According to LDA, Pb₄Si₄Ge₅C₃ (Imm2, No. 44) (remark: doubtful: it includes the strain energy of another functional's geometry) has a formation energy referenced to the Amm2 phases of PbSiGe₂ and PbSiC₂ of 100.0 meV atom⁻¹.